With PBE, we obtain for InTiO3 (space group Pm-3m) a minimum optical phonon frequency ω_min at the Γ point (imaginary modes negative) of -181.5 cm-1.
Calculations on L12 Pt3Fe (space group Pm-3m) with PBEsol (remark: not the ground state) yield a minimum optical phonon frequency ω_min at the Γ point (imaginary modes negative) of 109.9 cm-1.
Calculations on a sheet of SbInSe2Te with PBEsol yield a minimum optical phonon frequency ω_min at the Γ point (imaginary modes negative) of 26.96 cm-1.
Calculations on Ag2ScAlO4 (space group P-3m1) with SevenNet-0 (machine-learned potential) yield a minimum optical phonon frequency ω_min at the Γ point (imaginary modes negative) of 42.35 cm-1.